ordered Cd₀.₇₅Hg₀.₂₅O [C2/m] by MACE-MPA-0 (machine-learned potential) → average volume per atom 14.4 Å³ per atom
beta-germanium nitride by HSE06@PBE → theoretical E_gap 3.30 eV
ordered In₀.₅Al₀.₅As₀.₅Sb₀.₅ [P3m1], on the lattice of GaAlAsSb by HSEsol → theoretical E_gap 1.02 eV
InGaPAs [Cm] by HSE06@PBE → theoretical minimum direct band gap 0.835 eV